Within DFT-LDA, HfZrSi$_2$O$_8$ (I-4m2) (biaxially strained by -1.5% in the (001) plane) is found to have a minimum optical phonon frequency ω$_{min}$ at the Γ point (imaginary modes negative) of 103.2 cm^-1. Within MACE-MPA-0+D3(BJ) (machine-learned potential), Cu$_2$GaAlO$_4$ (C2/m) is found to have a minimum optical phonon frequency ω$_{min}$ at the Γ point (imaginary modes negative) of 106.0 cm^-1. Within r²SCAN+SOC, an isolated sheet of gallium(II) sulfide (GaS) (in-plane strain: +1.2%, biaxial) is found to have a minimum optical phonon frequency ω$_{min}$ at the Γ point (imaginary modes negative) of 73.54 cm^-1. Within rigid-ion Morse (force field), cubic SrTiO3 (Pm-3m) (+2.4% biaxial strain in the (110) plane, other dimensions held) is found to have a minimum optical phonon frequency ω$_{min}$ at the Γ point (imaginary modes negative) of 142.3 cm^-1. Within SevenNet-l3i5 (machine-learned potential), Bi2TiAlO6 (Fm-3m, No. 225) is found to have a minimum optical phonon frequency ω$_{min}$ at the Γ point (imaginary modes negative) of -182.1 cm^-1. CuAu-ordered InGaSb$_2$ (P-4m2) (+2% biaxial strain in (001), no Poisson relaxation) was studied in GGA-PBEsol, where its minimum optical phonon frequency ω$_{min}$ at the Γ point (imaginary modes negative) equals 45.53 cm^-1. Within GGA-PBEsol, L12 LiAl$_3$ (uniaxial [111] strain of -0.75%) is found to have a minimum optical phonon frequency ω$_{min}$ at the Γ point (imaginary modes negative) of 214.1 cm^-1. KLuSeTe (Pmm2) was studied in PET-OMat-S (machine-learned potential), where its minimum optical phonon frequency ω$_{min}$ at the Γ point (imaginary modes negative) equals 27.44 cm^-1. Within GGA-PBEsol, pyrite-type CdS$_2$ is found to have a minimum optical phonon frequency ω$_{min}$ at the Γ point (imaginary modes negative) of 51.93 cm^-1, a mean high-frequency relative permittivity of 8.048, an isotropically averaged refractive index n(λ → ∞) of 2.837 and a birefringence Δn (n$_e$ − n$_o$) of 0.000. Within PBE+D3+SOC, sulfur (S) (P3$_1$21) (remark: doubtful: it relaxed to a cell whose proportions differ from the given one's by over 8%) is found to have a minimum optical phonon frequency ω$_{min}$ at the Γ point (imaginary modes negative) of 120.3 cm^-1. In$_2$GaAlO$_6$ (Cm) was studied in GGA-PBEsol, where its minimum optical phonon frequency ω$_{min}$ at the Γ point (imaginary modes negative) equals 68.98 cm^-1, its mean high-frequency relative permittivity equals 4.387 and its isotropically averaged refractive index n(λ → ∞) equals 2.094. Within GGA-PBEsol, TaTiMo$_2$ (Cmm2) is found to have a minimum optical phonon frequency ω$_{min}$ at the Γ point (imaginary modes negative) of 90.30 cm^-1. Within GGA-PBEsol, rutile hafnium oxide is found to have a minimum optical phonon frequency ω$_{min}$ at the Γ point (imaginary modes negative) of 96.33 cm^-1. α-GeTe (R3m) (-0.5% biaxial strain in the (11-20) plane) was studied in GGA-PBEsol, where its minimum optical phonon frequency ω$_{min}$ at the Γ point (imaginary modes negative) equals 73.71 cm^-1. Within SevenNet-l3i5+D3(BJ) (machine-learned potential), NaLiTaNbO$_6$ (R3) is found to have a minimum optical phonon frequency ω$_{min}$ at the Γ point (imaginary modes negative) of 134.4 cm^-1. YAlN$_2$ (R-3m) was studied in PET-MAD-S 1.6 (machine-learned potential), where its minimum optical phonon frequency ω$_{min}$ at the Γ point (imaginary modes negative) equals 177.5 cm^-1. Within PET-MAD-S 1.6 (machine-learned potential), ZrTa$_2$ (I4/mmm) (uniaxial [001] strain of -3%) is found to have a minimum optical phonon frequency ω$_{min}$ at the Γ point (imaginary modes negative) of 121.1 cm^-1. Hg$_2$SSe (R3m) (lattice fixed to that of Cd$_2$SSe) was studied in DFT-LDA, where its minimum optical phonon frequency ω$_{min}$ at the Γ point (imaginary modes negative) equals 12.35 cm^-1. Within DFT-LDA, OsGe (P2$_1$3) (lattice fixed to that of OsSi) is found to have a minimum optical phonon frequency ω$_{min}$ at the Γ point (imaginary modes negative) of 102.6 cm^-1. Within PET-MAD-S 1.6 (machine-learned potential), Zr$_4$Ta$_3$N$_7$ (C2/m) is found to have a minimum optical phonon frequency ω$_{min}$ at the Γ point (imaginary modes negative) of -70.95 cm^-1. Ge$_2$As$_2$Te$_5$ (P-3m1) (biaxially strained by -1.2% in the (0001) plane) was studied in DFT-LDA, where its minimum optical phonon frequency ω$_{min}$ at the Γ point (imaginary modes negative) equals -26.94 cm^-1. RbSn$_2$PCl$_6$ (P4/mmm) was studied in PET-OMat-S (machine-learned potential), where its minimum optical phonon frequency ω$_{min}$ at the Γ point (imaginary modes negative) equals 32.38 cm^-1. NaAsNI (R3m) was studied in PET-MAD-S 1.6 (machine-learned potential), where its minimum optical phonon frequency ω$_{min}$ at the Γ point (imaginary modes negative) equals -129.7 cm^-1. PbMgSSe (P4/mmm) was studied in PET-OMat-S (machine-learned potential), where its minimum optical phonon frequency ω$_{min}$ at the Γ point (imaginary modes negative) equals -152.0 cm^-1. Within LCBOP (force field), an isolated sheet of carbon (C) (in-plane strain: -0.8%, biaxial) is found to have a minimum optical phonon frequency ω$_{min}$ at the Γ point (imaginary modes negative) of 813.9 cm^-1. Within GGA-PBE, stannite CZTSe (+1.5% biaxial strain in (100), no Poisson relaxation) is found to have a minimum optical phonon frequency ω$_{min}$ at the Γ point (imaginary modes negative) of 59.46 cm^-1. Within GGA-PBE, MgAgP (P-62m) is found to have a minimum optical phonon frequency ω$_{min}$ at the Γ point (imaginary modes negative) of 58.64 cm^-1. Within MACE-MPA-0 (machine-learned potential), ZnGePAs (P3m1) is found to have a minimum optical phonon frequency ω$_{min}$ at the Γ point (imaginary modes negative) of 73.13 cm^-1. Within PET-OMat-S (machine-learned potential), Mo2PtNi (Pmmm) is found to have a minimum optical phonon frequency ω$_{min}$ at the Γ point (imaginary modes negative) of 110.5 cm^-1. ScInN2 (R-3m) was studied in GGA-PBE, where its minimum optical phonon frequency ω$_{min}$ at the Γ point (imaginary modes negative) equals 121.0 cm^-1. Within r²SCAN, In$_2$AsSb (P-4m2) is found to have a minimum optical phonon frequency ω$_{min}$ at the Γ point (imaginary modes negative) of 45.16 cm^-1. indium arsenide (InAs) (shear strain of +2.25% between the [001] and [110] directions) was studied in PET-OMat-S (machine-learned potential), where its minimum optical phonon frequency ω$_{min}$ at the Γ point (imaginary modes negative) equals 197.1 cm^-1.